amorphous In-Ga-Zn-O (In:Ga:Zn = 3:1:2), Zn atom (bonded to 4 O; 3.93 Å from the defect) at an O vacancy holding one H (charge -1; as H on metal; the missing O was bonded to 3 In and 1 Ga; nearest metals In at 2.0 Å, Ga at 2.1 Å, In at 2.2 Å, In at 2.2 Å and Zn at 3.3 Å)
functional: r2SCAN
remark: such values missed their lab check; a learned potential made the glass; it may ionize in a larger cell; metals trap two of the electrons, and in HSE06 such forms are almost never as stable as charge +1; the sign means little, as η is near 1
C_Q(⁶⁷Zn): -11.0 MHz
quadrupolar asymmetry: 0.96

ordered Ga0.75Al0.25P in P-43m, calcium at the aluminum position (Ca_Al), alloy with ordered site occupancies
functional: DD-RSH-CAM
remark: not converged with the cell's size; this method missed its lab check on levels
ZPL energy for electron capture by the 0 charge state: 1.98 eV
Franck–Condon relaxation energy on electron trapping by the 0 charge state: 0.24 eV
mean energy of the phonons coupled to electron capture by a center of charge 0: 27 meV
lower bound on the Huang–Rhys factor S for electron capture in charge state 0: 9.1
configuration-coordinate crossing-point barrier for electron capture by the 0 charge state: 3.17 eV
luminescence peak if a centre of charge 0 captures an electron radiatively: 1.74 eV